## Rb8Li8Mg7RuO16 [Cm]
r²SCAN results
maximum local magnetic moment: 2.07 μ_B
J_s: 0.00 T
lowest energy among non-FM spin configurations, referenced to FM: -3 meV per magnetic atom

## Fe2NiSe4 [C2/m]
r²SCAN results
maximum local magnetic moment: 3.46 μ_B
J_s: 0.00 T
abs((N_↑ − N_↓)/(N_↑ + N_↓)) at E_F: 0.00 %
lowest energy among non-FM spin configurations, referenced to FM: -28 meV per magnetic atom

## GaMnNi2 [Fm-3m]
r²SCAN results
maximum local magnetic moment: 3.65 μ_B
J_s: 1.15 T
abs((N_↑ − N_↓)/(N_↑ + N_↓)) at E_F: 57 %
lowest energy among non-FM spin configurations, referenced to FM: 40 meV per magnetic atom
experiment: ordered moment = 2.74 μB (L2_1, for Mn, extrapolated to 0 K, polarised neutron scattering), saturation magnetisation = 0.603 T (Heusler, 290 K)

## TaCoB [Pmmn]
r²SCAN results
maximum local magnetic moment: 1.15 μ_B
J_s: 0.00 T
abs((N_↑ − N_↓)/(N_↑ + N_↓)) at E_F: 0.00 %
lowest energy among non-FM spin configurations, referenced to FM: -21 meV per magnetic atom